HCOO adsorbed on Ir(211) / r2SCAN+rVV10//rev-vdW-DF2 (remark: the same calculation in rev-vdW-DF2 missed its lab check) / formation energy E_f with respect to gaseous H₂O, CH₄ and H₂: 0.46 eV
near-interface N vacancy in SiO₂/Si₃N₄, d = 5.8 Å into a-Si₃N₄ from interface 1, 3 Si nearest neighbors, EF − EV(a-Si₃N₄) = 0, N₂-molecule chemical potential / DFT (r2SCAN) (remark: one site in one model; includes a wider rearrangement of the stack; probably a metastable form; not checked against measurements) / ΔHf (q = -2): 8.63 eV